Simulation summary

Cr3Al2C2 in Cmmm by r2SCAN (remark: not the ground state) => net moment 0.78 μB/atom
Co3Pt2Al3 in R-3m by r2SCAN+rVV10 => net moment 0.67 μB/atom
hexagonal Mn5Ge3 in P63/mcm, ε_biax = +1.2% in the (0001) plane by r2SCAN => net moment 1.84 μB/atom; vs experimental value: unstrained Mn5Ge3 (D8_8, P63/mcm): saturation moment per atom 1.56 μB (0 K)
rutile vanadium dioxide by OFR2 => net moment 0.33 μB/atom
HfCo3 in Pm-3m by LDA => net moment 0.26 μB/atom; vs experimental value: HfCo3 (C15, Fd-3m): saturation moment per atom 0.09 μB
TaWMo4CoIr in Pmm2 by HSE06 => net moment 0.41 μB/atom
YMn2SnSi in I4mm, +2% uniaxial strain parallel to [110] by PBEsol => net moment 0.00 μB/atom
Cu2MnCl4 in I-4 by TASK => net moment 0.71 μB/atom
Mn2Co2Al7 in C2/m, +2% biaxial strain in the (001) plane, other dimensions held by PBEsol (remark: doubtful: this method may have relaxed the cell to another structure than the given one) => net moment 0.04 μB/atom
NpAlGa in P6/mmm, ε_biax = +1.2% in the (0001) plane by TM (remark: doubtful) => net moment 0.68 μB/atom
RuCoCu2Al2 in Fmm2 by vdW-DF => net moment 0.34 μB/atom
Sc2MnNi2 in Immm by PBEsol (remark: not the ground state) => net moment 0.56 μB/atom
LiMnAs in P4/nmm, ε_biax = +1% in the (100) plane by PBEsol => net moment 0.00 μB/atom
CsScMnI6 in P312 by PBEsol => net moment 0.56 μB/atom
MnFePtNi5 in Amm2, +3% uniaxial strain along [100] by BLYP => net moment 1.19 μB/atom
CoNiAl in I4mm by BEEF-vdW => net moment 0.42 μB/atom
NpSbSe in P4/nmm by r2SCAN => net moment 1.33 μB/atom
Mg2CoPN4 in I-42m by HSE06 => net moment 0.00 μB/atom
NpGe3 in P4/mmm by BEEF-vdW => net moment 0.00 μB/atom
Pd6NiBi in P4/mmm, +2% uniaxial strain parallel to [001] by LDA (VWN) => net moment 0.14 μB/atom
DyGaH4F2 in I4/mmm by B3PW91 => net moment 0.62 μB/atom
Li4RuO4 in I4/m by HSE06 => net moment 0.32 μB/atom
SrMnCdP in P4/nmm, constrained to the SrMnZnP lattice by PBEsol => net moment 0.33 μB/atom
Fe2Pd3Ni3 in Pmmm, ε_biax = -2% in the (001) plane by PBEsol => net moment 1.14 μB/atom